Computed values

With DFT-r2SCAN, we obtain for a (010) slab of orthorhombic Co4Pt3Ni (#71) (5.6 Å film) a workfunction of 4.93 eV. Calculations on an In_Si center in tetragonal SrCu2SiS4 (#121) (1 in 4) with DFT-r2SCAN (remark: doubtful) yield a total spin magnetic moment of the cell of 0.926 μ_B. With r2SCAN+D3(BJ), we obtain for an As_S center (next to 3 Bi) in monoclinic Bi3SbS3Te3 (#8) (1 in 9) (remark: doubtful) an energy of substitution of 1.24 eV. With DFT-PBEsol, we obtain for a (11-20) slab of hexagonal Y2PTe (#194) (4.1 Å film) a density of states N(E) averaged over approximately E_F ± 0.2 eV of 0.507 states/eV per atom. Calculations on the (110) surface of V2Sn (I4/mmm) (11.4 Å film) with DFT-r2SCAN yield an E_surf of 1.52 J m⁻². With DFT (LDA), we obtain for HfZr4PtS12 (C2/m) (remark: doubtful: it includes the strain energy of another functional's geometry) a formation energy referenced to the P-31m phases of Zr2PtS6 and HfZr2S6 of 5.066 meV atom⁻¹. In the lab, Al (Fm-3m) shows a mean surface energy of 1.14 J/m² (in ultra high vacuum or helium). With DFT-r2SCAN, we obtain for a (10-11) slab of hcp aluminum (#194) (6.5 Å film) an E_surf of 0.93 J m⁻². Calculations on a neutral O_i center in orthorhombic Hf3Zr3CN5 (#25) (24-atom cell, from the pure elements) with SevenNet-0 (machine-learned potential) yield a formation energy E_f of -0.47 eV.